Computed values

HISS + transition-state theory with r2SCAN prefactors gives hydrogen-occupied oxygen vacancy (one H) in a-In-Ga-Zn-O, metal atomic ratio In:Ga:Zn = 2:1:1 (site-averaged) (remark: a learned potential made the glass; not checked against measurements) a log10 of the lowest-barrier hop's rate per second (charge +1, from H on metal to a hydroxyl, at 100 °C) of -5.7, a log10 of the lowest-barrier hop's rate per second (charge +1, from H on metal to a hydroxyl, at 250 °C) of -0.4 and a log10 of the lowest-barrier hop's rate per second (charge +1, from H on metal to a hydroxyl, at 400 °C) of 2.7.
r2SCAN gives Zr at the Σ17 (530)[001] symmetric tilt grain boundary in bcc Mo (one solute atom per 0.87 nm²) (remark: only its sign was checked against measurements) a Rice-Wang change in the work of separation per solute atom (negative if embrittling) (solute left where the cleavage finds it) of -0.16 eV and a change in the work of separation per area (solute left where the cleavage finds it) of -0.03 J/m².
HSE06 ΔSCF on r2SCAN geometries predicts that an O atom (neighbours Ga at 1.87 Å (which has 4 O), In at 2.04 Å (5 O), In at 2.11 Å (4 O); 2.51 Å from the defect) at an O vacancy holding one H (charge -1; as H on metal; the missing O was bonded to 1 Ga and 2 Zn; nearest metals Zn at 1.3 Å, Zn at 1.6 Å, Ga at 1.7 Å, In at 3.1 Å and Zn at 3.5 Å) in amorphous InGaZnO4 of low density (5.24 g/cm³) (remark: not checked against measurements; a learned potential made the glass; metals trap two of the electrons, and in HSE06 such forms are almost never as stable as charge +1; without the cell's charged background, about 0.2 eV higher per unit of positive charge) has a core-level O 1s binding-energy shift (relative to its element's mean in the defect-free film) of -0.54 eV.
HSE06 gives a N3≡Ga• dangling bond near the Si$_3$N$_4$/Al$_{0.25}$Ga$_{0.75}$N polar-face interfaces (0.6 Å deep in Al$_{0.25}$Ga$_{0.75}$N, measured from interface 1, its cation face (0001) adjoining Si$_3$N$_4$) (remark: one site in one model) a net spin moment (charge state 0) of 1 μB, a length of the Ga atom's shortest bond, to N (charge state 0) of 1.979 Å, an intrinsic atomic orbital (IAO) charge of the Ga atom (charge state 0) of 0.56 e and a largest Hirshfeld spin of one atom, on Ga (charge state 0) of 0.46 μB.
r2SCAN-D4//ωB97X-D3(BJ) gives gaseous Sb(OEt)2 (name: diethoxoantimony) (remark: not checked against measurements) a vertical ionization energy of 7.33 eV, an adiabatic ionization energy of 6.75 eV, a vertical electron affinity of 0.78 eV, an adiabatic electron affinity of 1.15 eV and an anion vertical detachment energy of 1.27 eV.
PBE0-D3(BJ)//ωB97X-D3(BJ) gives the gas-phase dissociative ionization e⁻ + AsCl2(OtBu) → AsCl2⁺ + OtBu + 2 e⁻ (remark: not checked against measurements) a thermochemical threshold energy at 0 K of 11.65 eV.
RPBE on rescaled rev-vdW-DF2 geometries predicts that a single Ru-for-Si substitution in the terminating Si plane of CoSi$_2$(111) (structural relaxation displaces ruthenium from the site) (remark: the same calculation in rev-vdW-DF2 missed its lab check on pure metals; the thin clean slab is slightly more stable with its upper planes slid) has a substitution energy (Ru taken from solid Ru, Si returned to solid Si) of 0.02 eV and a segregation energy (from the like site 6.1 Å deep, negative if this site is favored) of -0.29 eV.
r2SCAN predicts that S replacing Al at the coincidence heterointerface of Al$_3$Sc(111) and the N-terminated (0001) face of WC-prototype TaN (1 solute per 0.87 nm², 1:4 surface unit cell match, twist angle 0°, TaN strain -1.6% and -1.6%) (remark: not checked against measurements; an idealized interface, with no sites tried inside the TaN) has a segregation energy from a substitutional site in bulk Al3Sc (negative if bound) (most stable site) of -0.68 eV.
r2SCAN (VASP) gives Hf on Si's site at the stacking fault (4,1) on (0001) in hexagonal carborundum (SiC) in P6$_3$mc, hexagonal (4H, Zhdanov sequence towards the Si face, q = 0) a Bader charge of Hf (on the site nearest the fault plane) of 2.0 e, a shortest Hf-C distance (on the site nearest the fault plane) of 2.087 Å, a displacement of Hf off its site (on the site nearest the fault plane) of 0.01 Å, a Bader charge of Hf (far from the fault) of 2.0 e, a shortest Hf-C distance (far from the fault) of 2.091 Å and a displacement of Hf off its site (far from the fault) of 0.07 Å.
rev-vdW-DF2//r2SCAN+rVV10 predicts that the reaction O-H* + RuO4 → O* and (RuO4·H)* on Cu2O(100) with 5.6 bridging OH per nm² (a model of copper's native oxide) (1.43 nm² cell) (remark: r2SCAN+rVV10 missed its lab check on barriers) has a transition-state energy (relative to the separated reactants) of -0.87 eV.
r2SCAN gives V_N defect in the interface region of Si$_4$O$_5$N$_2$ on Si(001) (at a depth of 4.1 Å in amorphous Si$_4$O$_5$N$_2$ from interface 1, 3-fold coordinated by Si) (remark: one site in one model; a metastable level in HSE06; the defect moves or rebonds away from this site; the same calculation in HSE06 missed its lab check) a transition level above valence band of Si (0/-1) of 0.65 eV.
HSE06 gives Pca2₁ Hf$_{0.5}$Zr$_{0.5}$O$_2$ with 3.12% Y on cation sites and 1.56% H on anion sites (fully relaxed, one Zr$_{16}$Hf$_{15}$YO$_{63}$H special quasirandom structure (SQS), single-domain, x_1 along the long axis and x_3 along P, with P referenced to fluorite) (remark: not checked against measurements) a piezoelectric constant d33 of -1.6 pm/V, a piezoelectric constant d31 of -3.8 pm/V, a piezoelectric constant d32 of -2.0 pm/V, a piezoelectric constant d15 of -3.4 pm/V, a piezoelectric constant d24 of 6.2 pm/V and a piezoelectric constant d33,f of a clamped film (along c) of -3.22 pm/V.